Simulation summary

Si (silicon) in Fd$\bar{3}$m, #227, ruthenium replacing silicon at the Frank partial dislocation bordering an inserted extra plane, Burgers vector 1/3⟨111⟩, line along ⟨110⟩, fault plane (111), core structure: 5/7 ring, with every atom fourfold, one defect per 15.4 Å of line | HSE06 on r²SCAN geometries (remark: the same calculation in r2SCAN missed its lab check) | binding energy to the dislocation in charge state 0 (positive = attractive) 1.18 eV